Simulation summary

formula & system & method & remark & result \\
\hline
amorphous InGaZnO_x (In/Ga/Zn molar ratio 5/1/3) & O atom (neighbours Ga at 1.80 Å (which has 4 O), In at 2.18 Å (6 O), In at 2.19 Å (6 O)), defect-free, quenched sample 6, 1 eV broadening, energy scale calibrated to ZnO's measured peak & r2SCAN with half a core hole & not checked against measurements; a learned potential made the glass & O K-edge absorption cross section at the 1st of 2 peaks 1.39 Mb; X-ray absorption cross-section σ at the 2nd of 2 O K-edge peaks 0.92 Mb \\
amorphous InGaZnO_x (In/Ga/Zn molar ratio 5/1/6) & O atom (neighbours Zn at 2.00 Å (which has 4 O), In at 2.09 Å (4 O), Zn at 2.11 Å (4 O), In at 2.30 Å (6 O); 2.69 Å from the defect) at an O vacancy (charge +2; the missing O was bonded to 2 In and 2 Zn; nearest metals Zn at 2.1 Å, In at 2.2 Å, In at 2.3 Å, Zn at 2.4 Å and Zn at 3.2 Å), 1 eV broadening, energy scale calibrated to ZnO's measured peak & r2SCAN with a full core hole & not checked against measurements; a learned potential made the glass & O K-edge peak absorption cross section (single peak) 1.21 Mb \\
In-Zn-O in the amorphous phase (In:Zn at. ratio 5:1) & O atom (neighbours In at 2.10 Å (which has 5 O), In at 2.14 Å (5 O), In at 2.19 Å (5 O); 3.18 Å from the defect) at an O vacancy (charge +2; the missing O was bonded to 3 In; nearest metals In at 2.3 Å, In at 2.5 Å, In at 3.2 Å, In at 3.6 Å and In at 3.7 Å), 1 eV broadening, energy scale calibrated to ZnO's measured peak & LAK with a full core hole on r2SCAN geometries & not checked against measurements; a learned potential made the glass; includes a lasting rearrangement of the glass & O K-edge absorption cross section at the 1st of 7 peaks 0.67 Mb; X-ray absorption cross-section σ at the 2nd of 7 O K-edge peaks 0.80 Mb; σ_abs at the 3rd of 7 O K-edge peaks 0.75 Mb; O K-edge NEXAFS peak height (absolute cross section, 4th of 7 peaks) 0.63 Mb; O K-edge NEXAFS peak height (absolute cross section, 5th of 7 peaks) 0.59 Mb; O K-edge NEXAFS peak height (absolute cross section, 6th of 7 peaks) 0.35 Mb \\
In-Zn-O in the amorphous phase (In:Zn at. ratio 1:3) & O atom (neighbours Zn at 1.86 Å (which has 3 O), Zn at 1.95 Å (4 O), Zn at 2.02 Å (4 O), Zn at 2.12 Å (5 O); 2.69 Å from the defect) at an O vacancy (charge +2; the missing O was bonded to 1 In and 3 Zn; nearest metals Zn at 2.2 Å, Zn at 2.4 Å, Zn at 2.4 Å, In at 2.6 Å and Zn at 3.1 Å), 1 eV broadening, energy scale calibrated to ZnO's measured peak & r2SCAN with a full core hole & not checked against measurements; a learned potential made the glass & O K-edge absorption cross section at the 1st of 5 peaks 0.97 Mb; X-ray absorption cross-section σ at the 2nd of 5 O K-edge peaks 0.63 Mb; σ_abs at the 3rd of 5 O K-edge peaks 0.54 Mb; O K-edge NEXAFS peak height (absolute cross section, 4th of 5 peaks) 0.63 Mb; O K-edge NEXAFS peak height (absolute cross section, 5th of 5 peaks) 0.60 Mb \\
amorphous In-Ga-Zn oxide (In:Ga:Zn = 2:3:1) & O atom (neighbours Ga at 1.86 Å (which has 5 O), Ga at 1.90 Å (4 O), In at 2.12 Å (6 O)), defect-free, quenched sample 6, 1 eV broadening, energy scale calibrated to ZnO's measured peak & r2SCAN with half a core hole & not checked against measurements; a learned potential made the glass & O K-edge absorption cross section at the 1st of 3 peaks 1.29 Mb; X-ray absorption cross-section σ at the 2nd of 3 O K-edge peaks 0.81 Mb; σ_abs at the 3rd of 3 O K-edge peaks 0.89 Mb \\
amorphous InGaZnO_x (In/Ga/Zn molar ratio 1/3/6) & O atom (neighbours Zn at 1.95 Å (which has 4 O), Zn at 1.97 Å (4 O), In at 2.14 Å (5 O), In at 2.28 Å (4 O); 3.15 Å from the defect) at an O vacancy (charge 0; the missing O was bonded to 3 In and 1 Zn; nearest metals In at 2.0 Å, Zn at 2.4 Å, In at 2.5 Å, In at 2.5 Å and In at 3.0 Å), 1 eV broadening, energy scale calibrated to ZnO's measured peak & LAK with a full core hole on r2SCAN geometries & not checked against measurements; a learned potential made the glass; it may ionize in a larger cell & O K-edge absorption cross section at the 1st of 3 peaks 0.73 Mb; X-ray absorption cross-section σ at the 2nd of 3 O K-edge peaks 0.90 Mb; σ_abs at the 3rd of 3 O K-edge peaks 0.33 Mb \\
InGaZnO4 quenched into the amorphous state at 270 K ps⁻¹ & O atom (neighbours Ga at 1.89 Å (which has 4 O), Zn at 1.99 Å (4 O), Zn at 2.02 Å (4 O), Ga at 2.08 Å (5 O)), defect-free, quenched sample 8, 1 eV broadening, energy scale calibrated to ZnO's measured peak & r2SCAN with a full core hole & not checked against measurements; a learned potential made the glass & O K-edge absorption cross section at the 1st of 3 peaks 1.25 Mb; X-ray absorption cross-section σ at the 2nd of 3 O K-edge peaks 0.78 Mb; σ_abs at the 3rd of 3 O K-edge peaks 0.62 Mb \\
Ga-Zn-O in the amorphous phase (Ga:Zn at. ratio 2:1) & O atom (neighbours Ga at 1.85 Å (which has 5 O), Ga at 1.86 Å (5 O), Zn at 1.87 Å (4 O)), defect-free, quenched sample 2, 1 eV broadening, energy scale calibrated to ZnO's measured peak & r2SCAN with half a core hole & not checked against measurements; a learned potential made the glass & O K-edge absorption cross section at the 1st of 3 peaks 1.12 Mb; X-ray absorption cross-section σ at the 2nd of 3 O K-edge peaks 0.86 Mb; σ_abs at the 3rd of 3 O K-edge peaks 0.51 Mb \\
amorphous InGaZnO_x (In/Ga/Zn molar ratio 3/2/1) & O atom (of a hydroxyl; neighbours Zn at 2.03 Å (which has 3 O), In at 2.23 Å (6 O); H at 0.985 Å; 0.98 Å from the defect) at interstitial H (charge +1; as a hydroxyl; nearest metals Zn at 2.4 Å, In at 2.6 Å, Zn at 2.8 Å, Ga at 3.2 Å and Ga at 3.4 Å), 1 eV broadening, energy scale calibrated to ZnO's measured peak & r2SCAN with a full core hole & not checked against measurements; a learned potential made the glass & O K-edge absorption cross section at the 1st of 4 peaks 0.85 Mb; X-ray absorption cross-section σ at the 2nd of 4 O K-edge peaks 0.83 Mb; σ_abs at the 3rd of 4 O K-edge peaks 1.13 Mb; O K-edge NEXAFS peak height (absolute cross section, 4th of 4 peaks) 0.39 Mb \\
amorphous InGaZnO_x (In/Ga/Zn molar ratio 1/2/1) & O atom (neighbours Ga at 1.82 Å (which has 4 O), Ga at 1.88 Å (4 O), In at 2.15 Å (5 O)), defect-free, quenched sample 7, 1 eV broadening, energy scale calibrated to ZnO's measured peak & r2SCAN with half a core hole & not checked against measurements; a learned potential made the glass & O K-edge absorption cross section at the 1st of 4 peaks 0.98 Mb; X-ray absorption cross-section σ at the 2nd of 4 O K-edge peaks 0.97 Mb; σ_abs at the 3rd of 4 O K-edge peaks 0.96 Mb; O K-edge NEXAFS peak height (absolute cross section, 4th of 4 peaks) 0.46 Mb \\
Ga-Zn-O in the amorphous phase (Ga:Zn at. ratio 1:1) & O atom (neighbours Ga at 1.83 Å (which has 4 O), Zn at 1.89 Å (4 O), Zn at 1.90 Å (4 O)), defect-free, quenched sample 3, 1 eV broadening, energy scale calibrated to ZnO's measured peak & LAK with a full core hole on r2SCAN geometries & not checked against measurements; a learned potential made the glass & O K-edge absorption cross section at the 1st of 2 peaks 1.10 Mb; X-ray absorption cross-section σ at the 2nd of 2 O K-edge peaks 0.45 Mb \\
In-Ga-O in the amorphous phase (In:Ga at. ratio 1:2) & O atom (neighbours Ga at 1.78 Å (which has 4 O), In at 1.97 Å (4 O); 2.92 Å from the defect) at an O vacancy (charge 0; the missing O was bonded to 2 In and 1 Ga; nearest metals In at 1.8 Å, Ga at 1.8 Å, In at 2.5 Å, Ga at 3.6 Å and Ga at 3.6 Å), 1 eV broadening, energy scale calibrated to ZnO's measured peak & LAK with a full core hole on r2SCAN geometries & not checked against measurements; a learned potential made the glass & O K-edge absorption cross section at the 1st of 4 peaks 0.43 Mb; X-ray absorption cross-section σ at the 2nd of 4 O K-edge peaks 0.93 Mb; σ_abs at the 3rd of 4 O K-edge peaks 0.67 Mb; O K-edge NEXAFS peak height (absolute cross section, 4th of 4 peaks) 0.45 Mb \\